monoclinic Sc2ZnLi2Se4S (space group #8)
functional: DFT (r2SCAN)
average high-frequency dielectric constant: 4.989
static refractive index n(0) averaged over directions: 2.234

monoclinic Ca2CdRbCsO4 (space group #8)
functional: r2SCAN+D4
average high-frequency dielectric constant: 3.499
static refractive index n(0) averaged over directions: 1.871

LiSb3O4Br2 (space group Amm2), on the lattice of LiSb3O4Cl2
functional: r2SCAN+D4
average high-frequency dielectric constant: 5.981
static refractive index n(0) averaged over directions: 2.446

ZnSiF6 (space group R-3)
functional: HLE16
average high-frequency dielectric constant: 1.856
static refractive index n(0) averaged over directions: 1.362
birefringence (ne − no): 0.005

tetragonal AgSrSCl (space group #129), uniaxially strained by -2.4% along [001]
functional: AK13
average high-frequency dielectric constant: 4.450
static refractive index n(0) averaged over directions: 2.109

ZnAl2Se2S2 (space group P2)
functional: r2SCAN+D3(BJ)
average high-frequency dielectric constant: 5.234
static refractive index n(0) averaged over directions: 2.288

orthorhombic InAl4P3Se3 (space group #25)
functional: DFT (PBEsol)
remark: doubtful
average high-frequency dielectric constant: 7.588
static refractive index n(0) averaged over directions: 2.755

monoclinic PbAuAgO2 (space group #15)
functional: DFT (r2SCAN)
average high-frequency dielectric constant: 7.270
static refractive index n(0) averaged over directions: 2.696

orthorhombic SnCuYSe3 (space group #40)
functional: DFT (PBEsol)
remark: doubtful
average high-frequency dielectric constant: 12.97
static refractive index n(0) averaged over directions: 3.601

SiO2 (space group P21/c)
functional: r2SCAN+D4
average high-frequency dielectric constant: 2.200
static refractive index n(0) averaged over directions: 1.483
lab value: SiO2 (phase not stated): electronic permittivity 2.3 (from n squared); SiO2 (α-quartz, P3121): refractive index 1.5442 (at 589.2 nm)

cubic BiBaNa (space group #216)
functional: DFT (PBEsol)
remark: doubtful
average high-frequency dielectric constant: 7.847
lattice thermal conductivity (κxx + κyy + κzz)/3 at 300 K: 1.677 W/m·K
isotopically pure lattice thermal conductivity κ_pure at 300 K, averaged over x, y and z: 1.678 W/m·K
static refractive index n(0) averaged over directions: 2.801

NaGaGeSe3S (space group P1)
functional: DFT (PBEsol)
average high-frequency dielectric constant: 5.864
static refractive index n(0) averaged over directions: 2.421

ilmenite cadmium metastannate (space group #148), +1.2% equibiaxial strain in (10-10)
functional: DFT (PBEsol)
remark: doubtful
average high-frequency dielectric constant: 5.044
static refractive index n(0) averaged over directions: 2.246

tetragonal YBaSe2F (space group #123), -3% biaxial (001) strain at constant perpendicular cell length
functional: DFT (LDA)
average high-frequency dielectric constant: 6.032
static refractive index n(0) averaged over directions: 2.456
birefringence (ne − no): -0.424

cubic OsSrBaH6 (space group #216)
functional: r2SCAN+D3(BJ)-ATM
average high-frequency dielectric constant: 4.109
static refractive index n(0) averaged over directions: 2.027
birefringence (ne − no): 0.000

monoclinic ordered CaSn0.5Ge0.5Se2 (space group #10), -0.75% equibiaxial strain in (001)
functional: AK13
average high-frequency dielectric constant: 8.300
static refractive index n(0) averaged over directions: 2.881

cubic AlIrHfSr (space group #216)
functional: DFT (PBEsol)
remark: doubtful
average high-frequency dielectric constant: 26.34
static refractive index n(0) averaged over directions: 5.133

rhombohedral Bi2YNaO6 (space group #146), cell parameters taken from NaScBi2O6
functional: AK13
average high-frequency dielectric constant: 5.560
static refractive index n(0) averaged over directions: 2.358

monoclinic CdMg2Ba3O6 (space group #5)
functional: DFT (PBEsol)
average high-frequency dielectric constant: 3.943
static refractive index n(0) averaged over directions: 1.986

tetragonal AlBiO3 (space group #99)
functional: DFT (PBEsol)
average high-frequency dielectric constant: 5.859
static refractive index n(0) averaged over directions: 2.421
birefringence (ne − no): -0.348

tetragonal GaBa2O3Br (space group #129), cell parameters taken from Ba2InO3Br
functional: GAM
average high-frequency dielectric constant: 4.375
static refractive index n(0) averaged over directions: 2.092
birefringence (ne − no): -0.114

triclinic AlTlZnSe3Te (space group #1)
functional: DFT (r2SCAN)
remark: doubtful
average high-frequency dielectric constant: 8.928
static refractive index n(0) averaged over directions: 2.988

tetragonal ordered ZnSn0.5Ge0.5P2 (space group #82), strained +3.6% in shear between [100] and [001]
functional: DFT (PBEsol)
remark: doubtful
average high-frequency dielectric constant: 12.50
static refractive index n(0) averaged over directions: 3.536

monoclinic ScYNaKTe4 (space group #10)
functional: SOGGA
remark: doubtful
average high-frequency dielectric constant: 8.062
static refractive index n(0) averaged over directions: 2.839